zincblende CdTe (#216), Os dopant on a Cd site, net spin 2 μB at charge 0 and 3 μB at charge -1
functional: HISS
remark: the spin is unsure; a lower electronic state was found; such barriers missed their lab check, and real ones can be far lower
classical capture barrier from the configuration-coordinate curves (electron capture at charge 0): 0.03 eV
Marcus capture barrier (electron capture at charge 0): 0.03 eV
Marcus capture barrier (hole capture at charge -1): 1.63 eV

Ga_i in amorphous TiO2, Fermi level at mid-gap
functional: r2SCAN
remark: not checked against measurements; a learned potential made the glass
most stable charge state: 3 e

cubic Rh (#225), random distribution of As on the Rh sublattice, 12.0 per 100 lattice sites
functional: PBEsol
root-mean-square displacement of the atoms from their lattice sites: 0.12 Å
largest principal strain against the perfect crystal at equal volume (in any cell, uncertain by up to 2 points): 0.5 %

low quartz (SiO2), pair made of an Al dopant on a Si site and a H interstitial, net spin 1 μB at charge +1 and 0 μB at charge 0
functional: HISS
remark: such values missed their lab check
effective phonon energy (charge +1, along the +1/0 configuration coordinate): 46 meV
relaxation energy (charge 0, from the geometry of charge +1): 1.74 eV
Huang Rhys factor (charge 0, from the geometry of charge +1): 27
effective phonon energy (charge 0, along the +1/0 configuration coordinate): 59 meV
emission width at 0 K (electron capture at charge +1): 0.81 eV

alpha-quartz GeO2, diffusion of interstitial Ag, path: the lowest for long-range travel along one line, charge +1
functional: PBEsol
remark: not checked against measurements
lowest principal value of the saddle's elastic dipole less the ground state's orientation average (positive if it expands the crystal): -3.0 eV
middle principal value of the saddle's elastic dipole less the ground state's orientation average (positive if it expands the crystal): 0.4 eV
highest principal value of the saddle's elastic dipole less the ground state's orientation average (positive if it expands the crystal): 4.2 eV

AlP:Te (F-43m, N_Te = 7.6×10²⁰ cm⁻³, 3.12% of P sites), periodic array of neutral dopants, at the undoped r2SCAN lattice, no spin-orbit coupling
functional: HSE06 on r2SCAN geometries
remark: not checked against measurements
number of free electrons per dopant: 1
theoretical band gap of the undoped host: 2.285 eV

SiMe3(NHSiMe3) adsorbed on amorphous HfO2 with 6.7 F per nm², coverage 0.84 per nm², intact
functional: rev-vdW-DF2//r2SCAN+rVV10
remark: not checked against measurements; one small patch, and a learned potential made the glass; the surface is metastable, as it has a lower form
adsorption energy (negative if bound): -1.27 eV

H-terminated Ge(001)-(2×1) except at the reaction site, reaction I* + H* → HI(g) (recombinative desorption) at the two atoms of one dimer (Ge-I and Ge-H), 2.56 nm² cell
functional: HSE06-D3(BJ)//r2SCAN+rVV10 with a ωB97M-V cluster correction
remark: r2SCAN+rVV10 missed its lab check on barriers; no saddle was found
activation barrier: 2.51 eV

gas-phase addition W((CH3)3CN)2(N(CH3)2)2 + HCl → W((CH3)3CNH)((CH3)3CN)(N(CH3)2)2Cl
functional: ωB97M-V//ωB97X-D3(BJ)
remark: not checked against measurements
activation enthalpy at 298 K (from separated reactants, singlet path): -31.8 kJ/mol

hexagonal Ti2AlC (#194), MAX-phase structure, in shear on (0001) along [2-1-10], other stresses relaxed
functional: PBEsol
remark: not checked against measurements
engineering shear strain at the peak stress: 14 %

the aqueous cleavage of the Si-O bond of Si(GeH3)3-OH (a cluster model of SiGe) by OH⁻, 3 further explicit waters, etchant at 1 mol/L, associative path
functional: PBE0-D3(BJ)/SMD//B3LYP-D4
remark: this method missed its lab check
Gibbs energy barrier at 25 °C (largest rise from the reactants or any minimum reached first): 62.1 kJ/mol
log10 of the Eyring rate per bond in s⁻¹ (25 °C, 1 mol/L of etchant): 1.9

rutile SnO2 (P42/mnm), Hg on Sn's site, net spin 1 μB at charge -1 and 0 μB at charge -2
functional: HSE06
remark: such values missed their lab check
relaxation energy (charge -1, from the geometry of charge -2): 0.75 eV
Huang Rhys factor (charge -1, from the geometry of charge -2): 15
effective phonon energy (charge -1, along the -1/-2 configuration coordinate): 41 meV
relaxation energy (charge -2, from the geometry of charge -1): 0.85 eV
Huang Rhys factor (charge -2, from the geometry of charge -1): 17
effective phonon energy (charge -2, along the -1/-2 configuration coordinate): 41 meV